First-principles data

We ran HISS on V_O with added Se near the a-SiO2/a-InGaZnO4 interface (0.8 angstroms inside the InGaZnO4 (amorphous) from interface 1) (remark: one site in one model; not checked against measurements) and found that its binding energy (positive if bound) relative to a free Se atom (charge +1 before and after) is 2.93 eV and its binding energy (positive if bound) relative to a free Se atom (charge 0 before and after) is 3.95 eV.